Compound & Symmetry & Case & Theory & Remark & Result \\
\hline
HfAl$_2$PbSe$_6$ & No. 148 & - & DFT (PBEsol) & doubtful & electron effective mass 0.61 electron masses \\
In$_4$NPSbAs & No. 82 & - & DFT (PBEsol) & - & formation energy -0.04 eV per atom \\
Mg2SSe & R-3m & -1% biaxial strain in the (0001) plane & hybrid DFT (HSE06) & - & calculated smallest direct gap 3.722 eV \\
Mg$_2$SeTe & No. 123 & - & DFT-LDA & - & calculated smallest direct gap 0.867 eV \\